First-principles data

r2SCAN with a full core hole run on a-Ga-Zn-O (cation ratio Ga:Zn = 1:2), O atom (neighbours Ga at 1.85 Å (which has 4 O), Zn at 2.02 Å (4 O), Zn at 2.07 Å (4 O), Zn at 2.15 Å (5 O)), quenched structure 3, no defects, broadening of 1 eV, energy axis shifted so the ZnO peak matches experiment (remark: not checked against measurements; a learned potential made the glass) finished: peak cross-section of the O K-edge absorption (1st of 3 peaks) = 1.33 Mb, peak cross-section of the O K-edge absorption (2nd of 3 peaks) = 0.47 Mb, peak cross-section of the O K-edge absorption (3rd of 3 peaks) = 0.42 Mb